Computed values

formula	system	method	remark	result
adsorbed Al2 cluster on the basal plane of monolayer 1T-SnS$_2$	lowest-energy 3D or upright configuration	r2SCAN+rVV10	-	shortest Al-Al bond length in the cluster 2.78 angstrom; distance to the nearest surface S atom 2.37 angstrom; Q$_{Bader}$ of the cluster 1.73 e; cluster net spin magnetic moment from Hirshfeld analysis 0.0 μB; cluster–substrate binding energy excluding the relaxation of the detached cluster (positive = bound) 2.74 eV
SiO$_2$(101)-supported Al_6 (α-cristobalite phase, 2.4 –OSiMe3 and 2.4 –OH per nm² of surface)	lowest-energy 3D or upright configuration	r2SCAN+rVV10	may include a change of the surface itself; an atom lies within the surface	shortest Al-Al bond length in the cluster 2.49 angstrom; distance to the nearest surface O atom 1.96 angstrom; cluster net spin magnetic moment from Hirshfeld analysis 0.0 μB; cluster–substrate binding energy excluding the relaxation of the detached cluster (positive = bound) 0.93 eV